OH- and H-passivated Si(100)-2×1 (one of each per dimer, OH lining one side of the row and H the other), surface Si atom (bonded to O and 2 Si, and to O of the adsorbate; 1.5 Å below the adsorbate-free surface's top heavy atom) beside reacted MoO2Cl2 (inserted into a surface Si-Si bond), areal coverage of 0.85 per square nanometer; r²SCAN+rVV10 (remark: other products may be lower); bond length d(Si-O) 1.64 angstrom; smallest bonded Si–Si distance 2.34 angstrom; longest Si–Si bond 2.35 angstrom; interatomic distance of the Si-O bond (substrate to adsorbate) 1.67 angstrom
amorphous SiO2 with 2.1 OSiMe3 and 2.1 OH per nm², surface Si atom (bonded to O and 2 C, and to O of the adsorbate; 1.2 Å below the adsorbate-free surface's top heavy atom) beside reacted HCOOH (turned into C2H5O2 (with CH3 from the slab, on Si)), areal coverage of 0.69 per square nanometer; r²SCAN+rVV10 (remark: one small patch, and a learned potential made the glass; the surface is metastable, as it has a lower form; other products may be lower); bond length d(Si-O) 1.65 angstrom; minimum bond distance r_min(Si–C) 1.84 angstrom; longest Si-C bond distance 1.85 angstrom; interatomic distance of the Si-O bond (substrate to adsorbate) 1.64 angstrom